- TaNiAu₂ (P4mm): r2SCAN meta-GGA incompressibility 181 GPa
- CaAg₂GeSi (I4mm): r2SCAN meta-GGA incompressibility 79 GPa
- WCoRuIr (Pmmm): r2SCAN meta-GGA incompressibility 302 GPa
- ZnFeSnF₆ (C2): r2SCAN+U incompressibility 59 GPa
- PtCu₁₂Au₃ (P4/mmm): r2SCAN meta-GGA incompressibility 169 GPa
- Cu₂AlSeS₂ (Cc): r2SCAN meta-GGA incompressibility 81 GPa
- CaYZnAl (P4mm): r2SCAN meta-GGA incompressibility 49 GPa
- Ca₂Ir₂In₃Ge (Cm): r2SCAN meta-GGA incompressibility 77 GPa
- SrMgAgZn₂ (Imm2): r2SCAN meta-GGA incompressibility 48 GPa
- BaAg₂RuF₈ (P2/m): r2SCAN meta-GGA incompressibility 42 GPa
- Sc₄Ir₅In (P4/mmm): r2SCAN meta-GGA incompressibility 185 GPa
- Sc₂NiZn₃ (R3̄m): r2SCAN meta-GGA incompressibility 106 GPa
- Sr₄Sn₄O₁₁ (Pm): r2SCAN meta-GGA incompressibility 131 GPa
- LiMg₄Os₂H₁₃ (P6₃/mmc): r2SCAN meta-GGA incompressibility 68 GPa
- ordered Ta₀.₇₅Nb₀.₂₅C (Cmmm): r2SCAN meta-GGA incompressibility 333 GPa
- Sr₂Rh₃IrSn₄ (P4̄m2): r2SCAN meta-GGA incompressibility 103 GPa